## SnInZnCu₃O₆ (C2, no. 5)
DFT-HSE06 results
calculated smallest valence-to-conduction band separation at the same k-point: 1.83 eV
calculated E_gap with SO coupling: 1.83 eV
theoretical density: 6.28 g/cm^3
ΔE vs. competing phases: 8 meV per atom

## Tl2MoO6 (C2/c)
DFT-HSE06 results
calculated smallest valence-to-conduction band separation at the same k-point: 1.87 eV

## Ga₅CoO₉ (P3̄, no. 147)
DFT-HSE06 results
calculated smallest valence-to-conduction band separation at the same k-point: 4.39 eV

## calcium hexafluorosilicate (P1̄, no. 2)
DFT-HSE06 results
calculated smallest valence-to-conduction band separation at the same k-point: 9.92 eV